{"formula": "Ba3SiO5", "sg": "I4/mcm, #140", "case": "rhodium on the silicon site, 1 in 4", "xc": "DFT (LDA)", "calculated widest gap near the Fermi level [eV]": 1.775, "calculated gap between filled and empty levels [eV]": 0.339}